Calculated properties

Calculations on FeCoPdNi (P4mm) with GAM yield a density of states within about 0.4 eV of the Fermi level of 1.097 states/eV per atom, a spin polarisation near the Fermi level of -74.05 % and a largest spin moment on one atom of 3.019 μB.
Calculations on the V₂Ti₃N₄ (110) surface (C2/m) (11.1 Å film) with DFT (PBEsol) yield a surface energy of 3.48 J/m².